First-principles data

amorphous multicomponent oxide with In, Ga and Zn cations in a mole ratio of 5:1:6, O atom (bonded to 2 In and 1 Zn at 1.94 to 2.13 Å), melt-quench model no. 7, without defects by r²SCAN with semicore states (remark: such values missed their lab check; a learned potential made the glass) -> quadrupole coupling C_Q of ¹⁷O 4.50 MHz
non-crystalline Ga-Zn oxide of metal composition Ga:Zn = 1:1, O atom (bonded to 1 Ga and 2 Zn; 3.53 Å from the defect) at interstitial H (charge -1; as H on metal; nearest metals Zn at 1.6 Å, Zn at 1.8 Å, Ga at 3.1 Å, Ga at 3.2 Å and Zn at 3.3 Å) by HSE06 on r²SCAN geometries (remark: such values missed their lab check; a learned potential made the glass; usually not the lowest form at this charge) -> quadrupole coupling C_Q of ¹⁷O 5.13 MHz